First-principles data

According to DFT-PBEsol, AgAuTi$_2$ in P2/m ((2+2) SL) has a net magnetization of 0.22 μ_B/atom.
At the DFT-HSE06 level, C$_2$Hf$_2$SSeZr$_2$ in P3m1 ((2+2) SL) shows an E$_{form}$ of -1.44 eV per atom.
At the DFT (LDA) level, TaTi in Pm$\bar{3}$m ((1+1) SL) shows a DOS within ~0.4 eV of E$_F$ of 1.685 states/eV per atom.
At the DFT-PBEsol level, Fe$_6$MnPt in Pmm2 shows a mean atomic volume of 11.7 Å3/atom.
At the DFT (LDA) level, L10 CoNi ((1+1) SL) shows a calculated band gap of 0.00 eV.
At the DFT-r2SCAN level, Si$_4$TaTi in P2/c ((2+2) SL) shows a Debye temperature from elastic constants of 603.1 K.
At the N12 level, CY$_5$ in R$\bar{3}$m (remark: doubtful: it includes the strain energy of another functional's geometry) shows an E$_{form}$ of -0.06 eV per atom.
At the PET-OMat-S (machine-learned potential) level, MoPt2-type Ni$_2$V shows a B$_0$ of 199 GPa.
At the PET-MAD-S 1.6 (machine-learned potential) level, AlMo$_2$Nb in P4/mmm shows an isotropic shear modulus μ (Hill approximation) of 73.62 GPa, a Hill-averaged Young's modulus of 193.6 GPa, a C$_{11}$ of 297.2 GPa, a C$_{12}$ of 90.22 GPa, a C$_{13}$ of 135.1 GPa and a C$_{33}$ of 253.0 GPa.
According to DFT-r2SCAN, NaPoSSe in P2/c ((2+2) SL) has a density of 5.609 g/cm³, an average nearest-neighbour interatomic distance of 2.821 Å, a cell parameter a of 7.171 Å, a b of 8.339 Å, a c-axis length of 7.167 Å and a ∠(a, c) of the conventional cell of 108.6 °.
According to DFT-r2SCAN, SrCaAu2Bi2 in P3m1 (1 + 1 superlattice) has a DOS within ~0.4 eV of E$_F$ of 0.096 states/eV per atom.
According to DFT-r2SCAN, Ge$_2$NZr$_6$ in P$\bar{3}$1m has a cell parameter a of 6.256 Å, a c-axis length of 5.442 Å, a density of 6.361 g/cm³, an average nearest-neighbour interatomic distance of 2.414 Å and a mean separation ⟨d⟩ between zirconium and its 3 closest neighbors of 2.542 Å.